{"compound": "hafnium niobium nitride (Hf2NbN3)", "space_group": "C2/m", "method": "r2SCAN", "interband ε2 (3 eV)": 4.0, "interband ε2 (5 eV)": 3.2}